First-principles data

Mg0.25Zn0.75GeP2 (I-42d), random alloy | DFT-r2SCAN | mixing enthalpy 8.6 meV per atom | enthalpic interaction parameter 0.184 eV per shared site | calculated density 3.85 g cm⁻³ | volume in excess of the Vegard's law prediction 0.0 %
Cd0.75Mg0.25SiAs2 (I-42d), random alloy | DFT-r2SCAN | mixing enthalpy -0.5 meV per atom | enthalpic interaction parameter -0.012 eV per shared site | calculated density 4.68 g cm⁻³ | volume in excess of the Vegard's law prediction 0.0 %
Mo3SSe3 (R-3), random alloy | DFT-r2SCAN | mixing enthalpy 2.8 meV per atom | enthalpic interaction parameter 0.026 eV per shared site | calculated density 6.19 g cm⁻³ | volume in excess of the Vegard's law prediction -0.4 %
Nb0.25Ta0.75S2 (P63/mmc), random alloy | r2SCAN+rVV10 | mixing enthalpy -1.5 meV per atom | enthalpic interaction parameter -0.024 eV per shared site | calculated density 6.32 g cm⁻³ | volume in excess of the Vegard's law prediction 0.1 %
Lu0.2Sc1.8Si2O7 (C2/m), random alloy | DFT-r2SCAN | mixing enthalpy 1.3 meV per atom | enthalpic interaction parameter 0.077 eV per shared site | calculated density 3.70 g cm⁻³ | volume in excess of the Vegard's law prediction -0.1 %
Zr2Se0.75S0.25 (Pnnm), random alloy | DFT-r2SCAN | mixing enthalpy 5.9 meV per atom | enthalpic interaction parameter 0.095 eV per shared site | calculated density 6.96 g cm⁻³ | volume in excess of the Vegard's law prediction 0.0 %
Cu2HgGe0.867Sn0.133S4 (I-42m), random alloy | DFT-r2SCAN | mixing enthalpy 1.4 meV per atom | enthalpic interaction parameter 0.097 eV per shared site | calculated density 5.53 g cm⁻³ | volume in excess of the Vegard's law prediction 0.0 %
Sm0.5Hf0.5N (Fm-3m), random alloy | DFT-r2SCAN | mixing enthalpy 15.5 meV per atom | enthalpic interaction parameter 0.124 eV per shared site | net spin moment ms (4f moments not included) 0.00 μB/atom | calculated density 10.89 g cm⁻³ | volume in excess of the Vegard's law prediction -1.0 %
CdSe0.886S0.114 (F-43m), random alloy | r2SCAN+rVV10 | mixing enthalpy 1.5 meV per atom | enthalpic interaction parameter 0.029 eV per shared site | calculated density 5.52 g cm⁻³ | volume in excess of the Vegard's law prediction 0.0 %
BaMo0.25Sn0.75O3 (Pm-3m), random alloy | r2SCAN+U | mixing enthalpy 5.1 meV per atom | enthalpic interaction parameter 0.136 eV per shared site | net spin magnetic moment per atom 0.00 μB/atom | calculated density 7.07 g cm⁻³ | volume in excess of the Vegard's law prediction 0.3 %
Nb3Te0.25Au0.75 (Pm-3n), random alloy | DFT-r2SCAN | mixing enthalpy 9.4 meV per atom | enthalpic interaction parameter 0.201 eV per shared site | net spin magnetic moment per atom 0.00 μB/atom | calculated density 10.62 g cm⁻³ | volume in excess of the Vegard's law prediction 0.1 %
Pb0.061Hg0.939Te (F-43m), random alloy | r2SCAN+rVV10 (remark: The cell didn't keep the structure that is given, since its atoms moved up to 2.0 Å from their sites, so its values are those of a distorted form; The semilocal gap was 0.24 eV narrower at other k-points than at the end members' valleys, so the gap is too wide by about that) | mixing enthalpy 4.8 meV per atom | enthalpic interaction parameter 0.168 eV per shared site | calculated density 7.84 g cm⁻³ | volume in excess of the Vegard's law prediction -1.7 %
Y0.5Ge0.5Te (Fm-3m), random alloy | r2SCAN+rVV10 (remark: The cell didn't keep the structure that is given, since its atoms moved up to 1.8 Å from their sites, so its values are those of a distorted form) | mixing enthalpy -57.8 meV per atom | enthalpic interaction parameter -0.462 eV per shared site | calculated density 5.80 g cm⁻³ | volume in excess of the Vegard's law prediction 8.2 %
BaW0.65Mo0.35O4 (I41/a), random alloy | DFT-r2SCAN | mixing enthalpy 0.1 meV per atom | enthalpic interaction parameter 0.002 eV per shared site | calculated density 5.83 g cm⁻³ | volume in excess of the Vegard's law prediction 0.0 %
Zn0.375Mg0.625GeAs2 (I-42d), random alloy | DFT-r2SCAN | mixing enthalpy 7.2 meV per atom | enthalpic interaction parameter 0.122 eV per shared site | calculated density 4.56 g cm⁻³ | volume in excess of the Vegard's law prediction 0.0 %
LuTa0.65Nb0.35O4 (C2/c), random alloy | DFT-r2SCAN | mixing enthalpy 0.3 meV per atom | enthalpic interaction parameter 0.007 eV per shared site | calculated density 9.10 g cm⁻³ | volume in excess of the Vegard's law prediction 0.0 %
CuCo0.5Ti1.5S4 (Fd-3m), random alloy | DFT-r2SCAN | mixing enthalpy 16.8 meV per atom | enthalpic interaction parameter 0.314 eV per shared site | net spin magnetic moment per atom 0.07 μB/atom | calculated density 4.05 g cm⁻³ | volume in excess of the Vegard's law prediction 0.7 %
Sr0.25La0.75Pd2Ge2 (I4/mmm), random alloy | DFT-r2SCAN | mixing enthalpy 4.0 meV per atom | enthalpic interaction parameter 0.105 eV per shared site | calculated density 8.22 g cm⁻³ | volume in excess of the Vegard's law prediction -0.1 %
Ni2Si0.375Ge0.625O4 (Fd-3m), random alloy | r2SCAN+U | mixing enthalpy 1.9 meV per atom | enthalpic interaction parameter 0.058 eV per shared site | net spin magnetic moment per atom 0.00 μB/atom | calculated density 5.78 g cm⁻³ | volume in excess of the Vegard's law prediction 0.0 %
GdCr0.5V0.5O3 (Pnma), random alloy | r2SCAN+U | mixing enthalpy 2.6 meV per atom | enthalpic interaction parameter 0.052 eV per shared site | net spin magnetic moment per atom 0.90 μB/atom | calculated density 7.50 g cm⁻³ | volume in excess of the Vegard's law prediction 0.0 %
CdTe0.5S0.5 (P63mc), random alloy | r2SCAN+rVV10 | mixing enthalpy 29.9 meV per atom | enthalpic interaction parameter 0.239 eV per shared site | calculated density 5.42 g cm⁻³ | volume in excess of the Vegard's law prediction -0.5 %
LaPd0.25Y0.75O3 (Pnma), random alloy | DFT-r2SCAN | mixing enthalpy 23.0 meV per atom | enthalpic interaction parameter 0.613 eV per shared site | net spin magnetic moment per atom 0.02 μB/atom | calculated density 6.32 g cm⁻³ | volume in excess of the Vegard's law prediction 0.3 %
CuRh2SSe3 (Fd-3m), random alloy | DFT-r2SCAN | mixing enthalpy 7.1 meV per atom | enthalpic interaction parameter 0.066 eV per shared site | calculated density 6.79 g cm⁻³ | volume in excess of the Vegard's law prediction -0.1 %
GaSb0.756As0.244 (F-43m), random alloy | r2SCAN+rVV10 | mixing enthalpy 17.5 meV per atom | enthalpic interaction parameter 0.190 eV per shared site | calculated density 5.56 g cm⁻³ | volume in excess of the Vegard's law prediction 0.0 %
AgSc0.267In0.733O2 (R-3m), random alloy | DFT-r2SCAN | mixing enthalpy 12.2 meV per atom | enthalpic interaction parameter 0.250 eV per shared site | calculated density 6.75 g cm⁻³ | volume in excess of the Vegard's law prediction 0.2 %
Cu0.9Ag0.1AlO2 (R-3m), random alloy | DFT-r2SCAN | mixing enthalpy 4.9 meV per atom | enthalpic interaction parameter 0.220 eV per shared site | calculated density 5.27 g cm⁻³ | volume in excess of the Vegard's law prediction 0.0 %
Lu0.208La1.792O3 (Ia-3), random alloy | DFT-r2SCAN | mixing enthalpy 16.3 meV per atom | enthalpic interaction parameter 0.436 eV per shared site | calculated density 6.19 g cm⁻³ | volume in excess of the Vegard's law prediction -0.1 %
Ta0.5Fe1.5B (I4/mcm), random alloy | DFT-r2SCAN | mixing enthalpy 131.1 meV per atom | enthalpic interaction parameter 1.049 eV per shared site | net spin magnetic moment per atom 1.10 μB/atom | calculated density 9.84 g cm⁻³ | volume in excess of the Vegard's law prediction 2.5 %
In0.75V0.25N (P63mc), random alloy | DFT-r2SCAN | mixing enthalpy 124.0 meV per atom | enthalpic interaction parameter 1.323 eV per shared site | calculated density 6.40 g cm⁻³ | volume in excess of the Vegard's law prediction 3.5 %
Y0.767Sc0.233S (Fm-3m), random alloy | DFT-r2SCAN | mixing enthalpy 16.0 meV per atom | enthalpic interaction parameter 0.178 eV per shared site | calculated density 4.52 g cm⁻³ | volume in excess of the Vegard's law prediction 0.4 %
Ca3Ge0.381Sn0.619O (Pm-3m), random alloy | DFT-r2SCAN | mixing enthalpy 2.7 meV per atom | enthalpic interaction parameter 0.058 eV per shared site | calculated density 3.62 g cm⁻³ | volume in excess of the Vegard's law prediction 0.0 %
ZnGe0.25Si0.75P2 (I-42d), random alloy | DFT-r2SCAN | mixing enthalpy 0.9 meV per atom | enthalpic interaction parameter 0.020 eV per shared site | calculated density 3.61 g cm⁻³ | volume in excess of the Vegard's law prediction 0.0 %